DFT results

Compound  Space group  Functional  Remark  Lattice constant c [Å]
KNaS  P63/mmc  HSE  doubtful: two programs disagree under PBEsol  8.102